Computed values

Compound, Space group, Case, Theory, Remark, Result
rock-salt ScP, -, -, TM, -, density of electronic states g(E) within roughly 0.2 eV on either side of the Fermi level 0.123 states/eV per atom
ordered Sr2AsCl0.5Br0.5, P2/m, -, EV93, -, calculated Eg^dir 1.774 eV
IrCrTe, Cmcm, under +1.2% shear between [010] and [001], r2SCAN+D3(BJ), -, density of electronic states g(E) within roughly 0.2 eV on either side of the Fermi level 0.351 states/eV per atom; E_strain 0.282 meV atom⁻¹; shearing stress 0.379 GPa
TlRbS, R3m, -, r2SCAN meta-GGA, -, ε(0) 9.4
AgLuSe2, P2/m, -, vdW-DF2, -, directionally averaged hole effective mass (harmonic mean) 0.298 m_e
AuLa2Ba, P4mm, -, HSE06 hybrid DFT, without LO-TO splitting, highest Γ-point phonon frequency 108 cm⁻¹
BaCaZn, P4/nmm, -, r2SCAN meta-GGA, -, density of electronic states g(E) within roughly 0.2 eV on either side of the Fermi level 0.913 states/eV per atom; ħω_p (directional average) 3.319 eV; in-plane Drude plasma frequency 3.534 eV; free-carrier plasma energy in the c direction 2.842 eV; (ρλ)_avg over directions 19.05 10⁻¹⁶ Ω m²; basal-plane ρλ 16.52 10⁻¹⁶ Ω m²
ordered Pd4AuAl0.5In0.5, P-1, -, r2SCAN meta-GGA, -, E_f -0.40 eV/atom
Al3GaN3Sb, Cm, -, r2SCAN meta-GGA, -, lowest zone-center optical phonon frequency (negative if imaginary) 83.07 cm⁻¹
Ni4SrO8, R-3m, -, r2SCAN+rVV10, -, net magnetization 0.15 μB/atom
AlFeMn2, P4/mmm, -, PBEsol+DMFT, -, maximum long-time d-shell magnetic moment in the paramagnetic phase 1.894 Bohr magnetons; largest instantaneous d-shell magnetic moment 2.618 Bohr magnetons
RbCd4P2Sb, R-3m, -, DFT (PBEsol), -, E_f -0.17 eV/atom
AgPtY2, Amm2, -, HSEsol, without LO-TO splitting, highest Γ-point phonon frequency 187 cm⁻¹
Ag2InSnSb2, R3m, -1.5% uniaxial strain along [0001], r2SCAN meta-GGA, without LO-TO splitting, highest Γ-point phonon frequency 139 cm⁻¹
SnBa2Te3, C2/m, -, r2SCAN meta-GGA, -, average volume per atom 40.2 Å³/atom
ZrTiPd, P4/nmm, +1.6% biaxial strain in the (001) plane, EAM (force field), doubtful: it relaxed to a cell whose proportions differ from the given one's by over 8%, E_strain 1.160 meV atom⁻¹; average in-plane stress (tensile positive) 0.660 GPa
hexagonal NbB2, -, ε_biax = -0.8% in the (10-10) plane, PBEsol+SOC, without LO-TO splitting, highest Γ-point phonon frequency 836 cm⁻¹
GaBa, R-3m, -, PET-OMat-S (machine-learned potential), without LO-TO splitting, highest Γ-point phonon frequency 194 cm⁻¹
GaAgGeSe4, I-4, uniaxial strain ε = -1.2% along [100], r2SCAN meta-GGA, without LO-TO splitting, highest Γ-point phonon frequency 276 cm⁻¹
VPd2Pt, P4/mmm, -, HISS, -, net magnetization 0.42 μB/atom
MoSi2-type ZnTi2, -, -, LDA+SOC, -, E_f -0.17 eV/atom
Co3NiRu4, Im-3m, -, MACE-MPA-0 (machine-learned potential), doubtful: the cell is unstable against strain in DFT, elastic stiffness coefficient c11 225.2 GPa; elastic stiffness coefficient c12 261.8 GPa; elastic stiffness coefficient c44 177.8 GPa
Sc2YAlN4, P3m1, -, DD-PBE0, -, calculated Eg^dir 2.921 eV
InZr2C, R-3m, -, r2SCAN+rVV10, -, average volume per atom 18.2 Å³/atom